First-principles data

crystal, symmetry, method, optical birefringence, refractive index
O10Si2SnSr2Zr, P21/c, "HSE06, of the electrons alone, at long wavelengths", 0.046, 1.782
GaMoO3, C2/c, "HSE06, on the structure from r2SCAN+U, of the electrons alone, at long wavelengths", 0.120, 2.030
tin(II) tungstate, P21/c, "r2SCAN, of the electrons alone, at long wavelengths", 0.139, 2.305
AlO5SrTa, C2/c, "HSE06, of the electrons alone, at long wavelengths", 0.053, 1.861
O9Pb3TiZr2, P3m1, "r2SCAN, of the electrons alone, at long wavelengths", 0.083, 2.427
LaO6Sr2Ta, Pc, "r2SCAN, of the electrons alone, at long wavelengths", 0.049, 2.006
O10ScSi2Sr2Ta, P-1, "HSE06, of the electrons alone, at long wavelengths", 0.086, 1.815
O7Tl2W2, P21/c, "r2SCAN, of the electrons alone, at long wavelengths", 0.159, 2.245
Ba3Mo2O9, R-3c, "r2SCAN+U, of the electrons alone, at long wavelengths", 0.018, 2.027
nickel tungsten oxide, P2/c, "HSE06, on the structure from r2SCAN+U, of the electrons alone, at long wavelengths", 0.129, 2.223
O4PaY, C2/m, "r2SCAN, of the electrons alone, at long wavelengths", 0.008, 2.232
Y3BiO6, P-1, "r2SCAN, of the electrons alone, at long wavelengths", 0.086, 2.036